First-principles data

Compound; Space group; Case; Functional; Remark; Result
Hf2S4Se2Sn; P3m1, no. 156; under biaxial strain of +1.5% in the (0001) plane, other dimensions fixed; r2SCANh; -; "computed direct gap Eg,dir 2.260 eV; median ħω of optical transitions 5.792 eV"
CdF6Li2Mg; P4/mmm, no. 123; -; rev-vdW-DF2; -; me* 0.58 m_e
IrTa9; C2/m, no. 12; ε_[010] = +2%, uniaxial; r²SCAN; -; mean atomic volume 18 A^3/atom
ScSn2N3; P-3m1; -; GGA-PBEsol; -; "density of states N(E) averaged over approximately EF ± 0.2 eV 0.159 states/eV per atom; Hill-averaged shear modulus GH 69.37 GPa; Young's modulus E in the Hill approximation 182.2 GPa; elastic stiffness c11 265.1 GPa; elastic stiffness c12 103.6 GPa; elastic stiffness c13 105.5 GPa"
AlGaNb6; Pm-3, no. 200; -; HSE; doubtful: it includes the strain energy of another functional's geometry; E_form -0.2 eV per atom
CoFeNiPt; Pmmm, no. 47; (001) plane strained biaxially by +1%; r²SCAN; -; "density of states N(E) averaged over approximately EF ± 0.2 eV 0.510 states/eV per atom; spin polarization P close to the Fermi level -44.07 %; maximum local spin moment 3.147 μB"
CaIn2O4; R-3m, no. 166; with the lattice vectors of SrIn2O4; r2SCAN+rVV10; -; "avg. NN distance rNN 2.132 Å; average of the 6 shortest interatomic distances from the Ca site 2.464 Å"
GaNOZn; Pca21, no. 29; ε_[100] = -1.5%, uniaxial; PET-OMat-S (machine-learned potential); -; mean atomic volume 12 A^3/atom